- aqueous cleavage of the Si-N bond of Si(OSi(OH)3)(OH)2-NHSiH3 (a cluster model of nitride with silica on it) by HO2⁻ (keeping its O-O bond), 3 additional explicit H₂O, etchant at 1 mol L⁻¹, associative reaction path: LC-ωPBE-D3(BJ)/SMD//B3LYP-D4 (remark: this method missed its lab check; the change with temperature is unreliable; ωB97M-V's Si-N barriers are far below those from measured etch rates) log10 of the Eyring rate per bond in s⁻¹ (80 °C, 1 mol/L of etchant) 6.7